Relaxed structures from a DFT study of ZnO (P63mc); wurtzite structure, under a constant hydrostatic pressure of 8 GPa, in tension along [0001]

They can include metastable forms, forms that only their symmetry keeps from distorting, and reference structures, such as a clean host or a free molecule. Many lattices were held, and may come from another functional.

The crystal (ZnO), relaxed in r2SCAN with its tensile strain held at 1% and its other strains free, under a hydrostatic pressure of 8 GPa:
{"group": "P6_3mc", "cell": {"a": 3.177, "c": 5.183}, "sites": [["O", "2b", "1/3", "2/3", 0.3766], ["Zn", "2b", "1/3", "2/3", 0.0004]]}

The crystal (ZnO), relaxed in r2SCAN with its tensile strain held at 2.5% and its other strains free, under a hydrostatic pressure of 8 GPa:
{"group": "P6_3mc", "cell": {"a": 3.159, "c": 5.26}, "sites": [["O", "2b", "1/3", "2/3", 0.3738], ["Zn", "2b", "1/3", "2/3", 0.0032]]}

The crystal (ZnO), relaxed in r2SCAN with its tensile strain held at 5% and its other strains free, under a hydrostatic pressure of 8 GPa:
{"group": "P6_3mc", "cell": {"a": 3.129, "c": 5.389}, "sites": [["O", "2b", "1/3", "2/3", 0.3697], ["Zn", "2b", "1/3", "2/3", 0.0073]]}

The crystal (ZnO), relaxed in r2SCAN with its tensile strain held at 7.5% and its other strains free, under a hydrostatic pressure of 8 GPa:
{"group": "P6_3mc", "cell": {"a": 3.101, "c": 5.517}, "sites": [["O", "2b", "1/3", "2/3", 0.3663], ["Zn", "2b", "1/3", "2/3", 0.0107]]}

The crystal (ZnO), relaxed in r2SCAN with its tensile strain held at 10% and its other strains free, under a hydrostatic pressure of 8 GPa:
{"group": "P6_3mc", "cell": {"a": 3.075, "c": 5.645}, "sites": [["O", "2b", "1/3", "2/3", 0.3635], ["Zn", "2b", "1/3", "2/3", 0.0135]]}

The crystal (ZnO), relaxed in r2SCAN with its tensile strain held at 12.5% and its other strains free, under a hydrostatic pressure of 8 GPa:
{"group": "P6_3mc", "cell": {"a": 3.051, "c": 5.774}, "sites": [["O", "2b", "1/3", "2/3", 0.3612], ["Zn", "2b", "1/3", "2/3", 0.0158]]}

The crystal (ZnO), relaxed in r2SCAN with its tensile strain held at 15% and its other strains free, under a hydrostatic pressure of 8 GPa:
{"group": "P6_3mc", "cell": {"a": 3.032, "c": 5.902}, "sites": [["O", "2b", "1/3", "2/3", 0.3596], ["Zn", "2b", "1/3", "2/3", 0.0174]]}

The crystal (ZnO), relaxed in r2SCAN with its tensile strain held at 17.5% and its other strains free, under a hydrostatic pressure of 8 GPa:
{"group": "P6_3mc", "cell": {"a": 3.015, "c": 6.03}, "sites": [["O", "2b", "1/3", "2/3", 0.3588], ["Zn", "2b", "1/3", "2/3", 0.0182]]}

The crystal (ZnO), relaxed in r2SCAN with its tensile strain held at 20% and its other strains free, under a hydrostatic pressure of 8 GPa:
{"group": "P6_3mc", "cell": {"a": 3.005, "c": 6.158}, "sites": [["O", "2b", "1/3", "2/3", 0.3593], ["Zn", "2b", "1/3", "2/3", 0.0177]]}

The crystal (ZnO), relaxed in r2SCAN with its tensile strain held at 25% and its other strains free, under a hydrostatic pressure of 8 GPa:
{"group": "P6_3mc", "cell": {"a": 3.067, "c": 6.415}, "sites": [["O", "2b", "1/3", "2/3", 0.3776], ["Zn", "2b", "1/3", "2/3", 0.9994]]}

The crystal (ZnO), relaxed in r2SCAN with its tensile strain held at 23.75% and its other strains free, under a hydrostatic pressure of 8 GPa:
{"group": "P6_3mc", "cell": {"a": 3.018, "c": 6.351}, "sites": [["O", "2b", "1/3", "2/3", 0.3659], ["Zn", "2b", "1/3", "2/3", 0.0111]]}

The crystal (ZnO), relaxed in r2SCAN with its tensile strain held at 22.5% and its other strains free, under a hydrostatic pressure of 8 GPa:
{"group": "P6_3mc", "cell": {"a": 3.008, "c": 6.287}, "sites": [["O", "2b", "1/3", "2/3", 0.3626], ["Zn", "2b", "1/3", "2/3", 0.0144]]}

The crystal (ZnO), relaxed in PBEsol with its tensile strain held at 1% and its other strains free, under a hydrostatic pressure of 8 GPa:
{"group": "P6_3mc", "cell": {"a": 3.166, "c": 5.183}, "sites": [["O", "2b", "1/3", "2/3", 0.376], ["Zn", "2b", "1/3", "2/3", 0.001]]}

The crystal (ZnO), relaxed in PBEsol with its tensile strain held at 2.5% and its other strains free, under a hydrostatic pressure of 8 GPa:
{"group": "P6_3mc", "cell": {"a": 3.148, "c": 5.26}, "sites": [["O", "2b", "1/3", "2/3", 0.3733], ["Zn", "2b", "1/3", "2/3", 0.0037]]}

The crystal (ZnO), relaxed in PBEsol with its tensile strain held at 5% and its other strains free, under a hydrostatic pressure of 8 GPa:
{"group": "P6_3mc", "cell": {"a": 3.118, "c": 5.388}, "sites": [["O", "2b", "1/3", "2/3", 0.3692], ["Zn", "2b", "1/3", "2/3", 0.0078]]}

The crystal (ZnO), relaxed in PBEsol with its tensile strain held at 7.5% and its other strains free, under a hydrostatic pressure of 8 GPa:
{"group": "P6_3mc", "cell": {"a": 3.09, "c": 5.516}, "sites": [["O", "2b", "1/3", "2/3", 0.3657], ["Zn", "2b", "1/3", "2/3", 0.0113]]}

The crystal (ZnO), relaxed in PBEsol with its tensile strain held at 10% and its other strains free, under a hydrostatic pressure of 8 GPa:
{"group": "P6_3mc", "cell": {"a": 3.062, "c": 5.645}, "sites": [["O", "2b", "1/3", "2/3", 0.3627], ["Zn", "2b", "1/3", "2/3", 0.0143]]}

The crystal (ZnO), relaxed in PBEsol with its tensile strain held at 12.5% and its other strains free, under a hydrostatic pressure of 8 GPa:
{"group": "P6_3mc", "cell": {"a": 3.038, "c": 5.773}, "sites": [["O", "2b", "1/3", "2/3", 0.3603], ["Zn", "2b", "1/3", "2/3", 0.0167]]}

The crystal (ZnO), relaxed in PBEsol with its tensile strain held at 15% and its other strains free, under a hydrostatic pressure of 8 GPa:
{"group": "P6_3mc", "cell": {"a": 3.016, "c": 5.901}, "sites": [["O", "2b", "1/3", "2/3", 0.3587], ["Zn", "2b", "1/3", "2/3", 0.0183]]}

The crystal (ZnO), relaxed in PBEsol with its tensile strain held at 17.5% and its other strains free, under a hydrostatic pressure of 8 GPa:
{"group": "P6_3mc", "cell": {"a": 2.998, "c": 6.029}, "sites": [["O", "2b", "1/3", "2/3", 0.3577], ["Zn", "2b", "1/3", "2/3", 0.0193]]}

The crystal (ZnO), relaxed in PBEsol with its tensile strain held at 20% and its other strains free, under a hydrostatic pressure of 8 GPa:
{"group": "P6_3mc", "cell": {"a": 2.987, "c": 6.158}, "sites": [["O", "2b", "1/3", "2/3", 0.3578], ["Zn", "2b", "1/3", "2/3", 0.0192]]}

The crystal (ZnO), relaxed in PBEsol with its tensile strain held at 25% and its other strains free, under a hydrostatic pressure of 8 GPa:
{"group": "P6_3mc", "cell": {"a": 3.017, "c": 6.414}, "sites": [["O", "2b", "1/3", "2/3", 0.369], ["Zn", "2b", "1/3", "2/3", 0.008]]}

The crystal (ZnO), relaxed in PBEsol with its tensile strain held at 23.75% and its other strains free, under a hydrostatic pressure of 8 GPa:
{"group": "P6_3mc", "cell": {"a": 2.993, "c": 6.35}, "sites": [["O", "2b", "1/3", "2/3", 0.3629], ["Zn", "2b", "1/3", "2/3", 0.0141]]}

The crystal (ZnO), relaxed in PBEsol with its tensile strain held at 22.5% and its other strains free, under a hydrostatic pressure of 8 GPa:
{"group": "P6_3mc", "cell": {"a": 2.988, "c": 6.286}, "sites": [["O", "2b", "1/3", "2/3", 0.3607], ["Zn", "2b", "1/3", "2/3", 0.0163]]}

The crystal (ZnO), relaxed in RPBE with its tensile strain held at 1% and its other strains free, under a hydrostatic pressure of 8 GPa:
{"group": "P6_3mc", "cell": {"a": 3.243, "c": 5.299}, "sites": [["O", "2b", "1/3", "2/3", 0.3765], ["Zn", "2b", "1/3", "2/3", 0.0005]]}

The crystal (ZnO), relaxed in RPBE with its tensile strain held at 2.5% and its other strains free, under a hydrostatic pressure of 8 GPa:
{"group": "P6_3mc", "cell": {"a": 3.227, "c": 5.378}, "sites": [["O", "2b", "1/3", "2/3", 0.374], ["Zn", "2b", "1/3", "2/3", 0.003]]}

The crystal (ZnO), relaxed in RPBE with its tensile strain held at 5% and its other strains free, under a hydrostatic pressure of 8 GPa:
{"group": "P6_3mc", "cell": {"a": 3.199, "c": 5.509}, "sites": [["O", "2b", "1/3", "2/3", 0.3703], ["Zn", "2b", "1/3", "2/3", 0.0067]]}

The crystal (ZnO), relaxed in RPBE with its tensile strain held at 7.5% and its other strains free, under a hydrostatic pressure of 8 GPa:
{"group": "P6_3mc", "cell": {"a": 3.174, "c": 5.64}, "sites": [["O", "2b", "1/3", "2/3", 0.3673], ["Zn", "2b", "1/3", "2/3", 0.0097]]}

The crystal (ZnO), relaxed in RPBE with its tensile strain held at 10% and its other strains free, under a hydrostatic pressure of 8 GPa:
{"group": "P6_3mc", "cell": {"a": 3.15, "c": 5.771}, "sites": [["O", "2b", "1/3", "2/3", 0.3648], ["Zn", "2b", "1/3", "2/3", 0.0122]]}

The crystal (ZnO), relaxed in RPBE with its tensile strain held at 12.5% and its other strains free, under a hydrostatic pressure of 8 GPa:
{"group": "P6_3mc", "cell": {"a": 3.13, "c": 5.902}, "sites": [["O", "2b", "1/3", "2/3", 0.3632], ["Zn", "2b", "1/3", "2/3", 0.0138]]}

The crystal (ZnO), relaxed in RPBE with its tensile strain held at 15% and its other strains free, under a hydrostatic pressure of 8 GPa:
{"group": "P6_3mc", "cell": {"a": 3.114, "c": 6.033}, "sites": [["O", "2b", "1/3", "2/3", 0.3625], ["Zn", "2b", "1/3", "2/3", 0.0145]]}

The crystal (ZnO), relaxed in RPBE with its tensile strain held at 17.5% and its other strains free, under a hydrostatic pressure of 8 GPa:
{"group": "P6_3mc", "cell": {"a": 3.103, "c": 6.164}, "sites": [["O", "2b", "1/3", "2/3", 0.3631], ["Zn", "2b", "1/3", "2/3", 0.0139]]}

The crystal (ZnO), relaxed in RPBE with its tensile strain held at 20% and its other strains free, under a hydrostatic pressure of 8 GPa:
{"group": "P6_3mc", "cell": {"a": 3.114, "c": 6.296}, "sites": [["O", "2b", "1/3", "2/3", 0.3684], ["Zn", "2b", "1/3", "2/3", 0.0086]]}

The crystal (ZnO), relaxed in RPBE with its tensile strain held at 22.5% and its other strains free, under a hydrostatic pressure of 8 GPa:
{"group": "P6_3mc", "cell": {"a": 3.233, "c": 6.427}, "sites": [["O", "2b", "1/3", "2/3", 0.4057], ["Zn", "2b", "1/3", "2/3", 0.9713]]}

The crystal (ZnO), relaxed in RPBE with its tensile strain held at 21.25% and its other strains free, under a hydrostatic pressure of 8 GPa:
{"group": "P6_3mc", "cell": {"a": 3.146, "c": 6.361}, "sites": [["O", "2b", "1/3", "2/3", 0.3777], ["Zn", "2b", "1/3", "2/3", 0.9993]]}

The crystal (ZnO), relaxed in RPBE with its tensile strain held at 20.62% and its other strains free, under a hydrostatic pressure of 8 GPa:
{"group": "P6_3mc", "cell": {"a": 3.123, "c": 6.328}, "sites": [["O", "2b", "1/3", "2/3", 0.3714], ["Zn", "2b", "1/3", "2/3", 0.0056]]}

The crystal (ZnO), relaxed in RPBE with its tensile strain held at 20.31% and its other strains free, under a hydrostatic pressure of 8 GPa:
{"group": "P6_3mc", "cell": {"a": 3.118, "c": 6.312}, "sites": [["O", "2b", "1/3", "2/3", 0.3697], ["Zn", "2b", "1/3", "2/3", 0.0073]]}

The crystal (ZnO), relaxed in RPBE with its tensile strain held at 18.88% and its other strains free, under a hydrostatic pressure of 8 GPa:
{"group": "P6_3mc", "cell": {"a": 3.109, "c": 6.237}, "sites": [["O", "2b", "1/3", "2/3", 0.3658], ["Zn", "2b", "1/3", "2/3", 0.0112]]}
